[HSEsol] cubic Fe13Ge3 [Pm-3m], uniaxial strain ε = +1.5% along [110]: calculated band gap = 0.0 eV
[hybrid DFT (HSE06)] hexagonal HfMoSeTe3 [P-6m2]: calculated band gap = 0.0 eV
[MS-B86bl] tetragonal Al2CrGe [I4/mmm]: calculated band gap = 0.0 eV
[DFT (r2SCAN)] VZnGa [P63/mmc], at 3 GPa: calculated band gap = 0.0 eV
[hybrid DFT (HSE06)] trigonal Al4CoNi4Ru2 [P3m1], +1.5% [11-20]/[1-100] shear strain: calculated band gap = 0.0 eV
[DFT (PBEsol)] tetragonal O8SnTi2Zr [P422]: calculated band gap = 1.3 eV
[hybrid DFT (HSE06)] orthorhombic Pb4SSeTe2 [Imma], Imma site ordering, fraction of unlike pairs = 62%: calculated band gap = 0.5 eV
[PBE0] Sr4GeSeBr2 [P2/m]: calculated band gap = 1.1 eV
[DFT (LDA)] monoclinic In2O4SiZn [C2/m]: calculated band gap = 0.0 eV
[DFT (PBEsol)] Hf3Zr3Ge2Si [P-62m]: calculated band gap = 0.0 eV
[DFT (r2SCAN)] tetragonal MnSbTi [P4/nmm], +2.25% [001]/[100] shear strain: calculated band gap = 0.0 eV
[PBEsol+DMFT] InFeRh4Al2 [P4/mmm] (remark: not the ground state): calculated band gap = 0.0 eV
[rVV10] XeF2 [I4/mmm], +1.5% uniaxial strain along [001]: calculated band gap = 2.3 eV
[DFT (r2SCAN)] orthorhombic Co5IrNi [Cmmm]: calculated band gap = 0.0 eV
[LC-ωPBE] K2NiF4-type Ca2GeO4, uniaxial strain ε = +0.5% along [110]: calculated band gap = 10.6 eV
[DFT (LDA)] CdCoAl4O8 [F-43m], on the lattice of CoCuAl4O8: calculated band gap = 0.3 eV